crystal; symmetry; system; functional; remark; result
gas-phase dissociative electron attachment e⁻ + Co(CO)(NO)(PMe3) → Co(NO)(PMe3)⁻ + CO; -; -; PBE0-D3(BJ)//ωB97X-D3(BJ); "not checked against measurements; a structure keeps a stray imaginary mode"; thermochemical threshold at 0 K 1.35 eV
monoclinic HfO2; P21/c; Ca on Hf's site, charge -1, spin 1/2, about C1 symmetry, nucleus: Hf with 7 O at 2.04 to 2.20 Å, 2.09 Å from the atom with the most spin; PBEsol on HSE06 geometries; "this charge is never the stable one; the isotropic part lacks core polarization"; "isotropic hyperfine coupling constant of ¹⁷⁷Hf -15.6 MHz; ¹⁷⁷Hf anisotropic hyperfine parameter b (A∥ = a + 2b) -0.43 MHz"
*HCOOH → *COOH + *H on Mo(321) predosed with fluorine to 10.8 atoms nm⁻²; -; A = 1.11 nm²; harmonic transition-state theory on rev-vdW-DF2; this method missed its lab check on clean surfaces' barriers; "log10(kf/s⁻¹) at 200 °C 6.4; log10(kf/s⁻¹) at 300 °C 7.4; log10(kf/s⁻¹) at 400 °C 8.1"
aqueous [Ba(C4H5O6)(H2O)8]⁺; -; "tricapped trigonal prismatic, singlet, ligand bound by 1 carboxyl O, protonated at alcohol O ×2 and carboxyl O; ligand, in any protonation state: L-tartrate"; ωB97M-V/SMD//B3LYP-D4 with no outer waters; -; "WBI of the Ba–O bond to the ligand's carboxyl group 0.05; lowest Ba–O(H2O) WBI 0.03; maximum barium–water bond order (Wiberg) 0.04"
short-circuited V(111)/Hf₀.₅Zr₀.₅O₂(001)/V(111) capacitor with a polar Pca2_1 film; -; 8-cation-layer monodomain ordered-alloy film, abrupt interfaces, body-centered cubic vanadium strained to match, cubic fluorite as the polarization reference; RPBE on r2SCAN+rVV10 geometries; "the same calculation in r2SCAN+rVV10 missed its lab check; an electrode reconstructed; includes any change in the interface's bonding"; electron barrier change ΔΦn upon polarization switching (away from the electrode minus toward it) -0.21 eV
ZnInGaO4; R3m; As on O's site, ordered model, (1 Ga + 3 Zn)-coordinated O site, charge -1, no free-carrier scattering, 1e20 defects/cm³; PBEsol (partly with r2SCAN force constants) + T-matrix and Boltzmann transport; "the same calculation in r2SCAN missed its lab check on dopants that give free carriers; the defect's scattering is probably a little low; the change in the bonds probably reaches beyond the atoms calculated; the real, disordered material conducts heat much less well"; "300 K lattice thermal conductivity k⊥c 17.5 W/(m K); lattice contribution to the thermal conductivity in the c direction at 300 K 13.2 W/(m K)"
rhodium aluminide (RhAl); Pm3̄m, cubic; free-standing (110) nanofilm (thickness 5.05 nm), 24-atomic-layer-thick film; r2SCAN; -; "relaxed interlayer spacing d_1,2 (layers numbered from the top) 2.109 Å; relaxed interlayer spacing d_2,3 (layers numbered from the top) 2.100 Å; relaxed interlayer spacing d_3,4 (layers numbered from the top) 2.103 Å"
cobalt (Co); P6₃/mmc, hexagonal; under [101̄0] uniaxial tensile stress; PBEsol; past the first instability in PBEsol; "smallest Christoffel matrix eigenvalue ρv² over all directions at 12.5% tensile strain -29.0 GPa; smallest Christoffel matrix eigenvalue ρv² over all directions at 15% tensile strain -54.5 GPa; smallest Christoffel matrix eigenvalue ρv² over all directions at 17.5% tensile strain -65.4 GPa"
amorphous In-Ga-Zn oxide (In:Ga:Zn = 1:4:1); -; O atom (neighbours Ga at 1.87 Å (which has 4 O), Ga at 1.91 Å (6 O), In at 2.02 Å (4 O)), defect-free, quenched sample 6, 1 eV broadening, energy scale calibrated to ZnO's measured peak; r2SCAN with half a core hole; "such values missed their lab check; a learned potential made the glass"; "photon energy at which the O K-edge absorption cross section first reaches 0.25 Mb 531.68 eV; E_centroid (O K-edge XAS, 528–548 eV) 539.49 eV; energy of the 1st of 4 peaks in the oxygen K-edge X-ray absorption spectrum 535.4 eV; energy of the 2nd of 4 peaks in the O K-edge XANES 537.9 eV; energy of the 3rd of 4 absorption maxima at the oxygen K edge 541.4 eV; O K-edge XAS peak position (4th of 4 peaks) 543.3 eV"
a 2-atom Fe cluster on Ir(111); -; lowest form found, unreacted with the surface; RPBE; the same calculation in r2SCAN+rVV10 missed its lab check; "cluster binding energy per atom vs. separated adatoms on the surface (positive = bound) 0.00 eV; E_(N−1) + E1 − EN (adsorbed clusters and isolated adatom) 0.01 eV; per-atom energy with the bulk metal as zero 0.48 eV; per-atom atomisation energy of the adsorbed cluster into gas-phase atoms, leaving the clean slab 3.79 eV"
lone strontium atom on a free-standing one-layer 1H-MoS₂ membrane with a small pore of two neighbouring missing S columns; -; -; rev-vdW-DF2 on r2SCAN+rVV10 geometries; "not checked against measurements; assumes that the spin changes freely"; energy barrier for passing through the monolayer from the landing site 4.80 eV
YAG (Y3Al5O12); Ia-3d; interstitial Fe; HSE06; -; "nearest-neighbour distance dNN of Fe (neighbour: O), charge +4 1.74 Å; nearest-neighbour distance dNN of Fe (neighbour: O), charge +3 1.77 Å; nearest-neighbour distance dNN of Fe (neighbour: O), charge +2 1.82 Å; nearest-neighbour distance dNN of Fe (neighbour: O), charge +1 1.85 Å; nearest-neighbour distance dNN of Fe (neighbour: O), charge 0 2.11 Å; nearest-neighbour distance dNN of Fe (neighbour: O), charge -1 1.85 Å"
Mo–O bond cleavage in MoO₂(OH)-OMoO₂OH (a cluster model of MoO₃) by F⁻ in aqueous solution; -; 2 additional explicit waters, etchant concentration 1 mol L⁻¹, via initial coordination of the entering ligand to the metal, not the lowest route located; ωB97M-V/C-PCM//B3LYP-D4; "this method missed its lab check; the metal has fewer neighbors than in many solids, so may react far more easily than its film; the metal may hold too few waters; ωB97M-V's barriers on metals are below measured ones; forms with a further bridge, which can be much lower, were left out"; ΔG‡ at 25 °C (maximum rise in G from the reactants or any prior minimum) 54.9 kJ/mol
aluminum arsenide (AlAs); F4̄3m, cubic; under [211] uniaxial tensile stress; r2SCAN; -; lowest vibrational frequency of a small supercell strained 17.5% in tension (rigid translations removed, imaginary shown as negative) 1.55 THz
silicon (Si); Fd3̄m, cubic; interstitial Ag at the full screw dislocation core, Burgers vector 1/2⟨110⟩, line along ⟨110⟩, core structure: glide set, reconstructed with a double period, one defect per 15.4 Å of line; r2SCAN; "this method missed its lab check; the clean core has a lower form, which was corrected for"; defect–dislocation interaction energy at defect charge q = +1, with attraction counted as positive 1.49 eV
an SnS-type monolayer of SiGeSeTe (Si and Se above, Ge and Te below); -; uniform polarization reversal at fixed lattice; LDA; "not checked against measurements; the gap closes away from the polar form, so it's sensitive to the k-mesh"; polarization switching barrier 67.97 meV per 4-atom cell